Within optB88-vdW//rev-vdW-DF2, the dissociation of adsorbed SiCl2 into adsorbed SiCl and adsorbed Cl on the Ru/Si-terminated (110) surface of CsCl-type RuSi (remark: the same calculation in rev-vdW-DF2 missed its lab check) is found to have an activation barrier relative to the adsorbed reactant of 0.58 eV and an apparent activation energy relative to the gas-phase reactant of -1.89 eV.
an extra Na atom in organosilicate low-k glass (SiCOH) with one methyl group bonded to each Si (charge +1, mean over cells' lowest sites) was studied in DFT (r2SCAN) (remark: this method missed its lab check; the glass is a bond-switching model), where its nearest-neighbor distance of Na equals 2.30 Å.
a neutral Ca atom interacting with a second neutral Ca atom in vacuum (lowest electronic state found, head-on collision, by centre-of-mass energy) was studied in scalar-relativistic r2SCAN (remark: not checked against measurements), where its turning-point distance for a collision energy of 1 eV equals 2.553 Å, its turning-point distance for a collision energy of 3 eV equals 2.053 Å, its turning-point distance for a collision energy of 10 eV equals 1.650 Å, its turning-point distance for a collision energy of 30 eV equals 1.319 Å, its turning-point distance for a collision energy of 100 eV equals 0.973 Å and its turning-point distance for a collision energy of 300 eV equals 0.723 Å.
An O atom (neighbours Zn at 1.91 Å (which has 4 O), Zn at 1.92 Å (5 O), In at 2.14 Å (6 O)) in amorphous phase of In-Ga-Zn-O with 1:1:2 cation stoichiometry (defect-free, quenched sample 4, 1 eV broadening, energy scale calibrated to ZnO's measured peak) was studied in LAK with a full core hole on r2SCAN geometries (remark: not checked against measurements; a learned potential made the glass), where its cross section at the 1st of 2 maxima in the O K-edge NEXAFS spectrum equals 1.05 Mb and its σ_abs at O K-edge peak 2 of 2 equals 0.62 Mb.